* β-Ga2O3 (space group C2/m), Li on Ga's site, charge 0, spin 1, on the Ga site with 4 O at a mean 1.84 Å, about C1 symmetry, nucleus: Ga with 4 O at 1.82 to 1.89 Å, 3.54 Å from the atom with the most spin: DFT-HSE06 (remark: the isotropic part lacks core polarization) ⁶⁹Ga isotropic hyperfine coupling -40.2 MHz, b(⁶⁹Ga) (axial hf term, A∥ = a + 2b) 0.67 MHz